DFT results

(100) facet of LiF, ligand transfer F* + AlCl2(CH3) → Cl* + AlFCl(CH3), which hands Cl to a top Li atom (originally bonded to 5 F), 1.18 nm² surface cell | r2SCAN+rVV10 | r(Cl-Li) at the TS, bond formed: 2.42 Å | r(Al-F) at the TS, bond formed: 1.81 Å | Al-Cl separation at the saddle point (bond broken in the reaction): 2.57 Å | length of the shortest of 5 scissile F-Li bonds in the transition-state geometry: 1.81 Å | length of the longest of 5 scissile F-Li bonds in the transition-state geometry: 3.23 Å | lower bound for the TS imaginary mode (magnitude): 48 cm⁻¹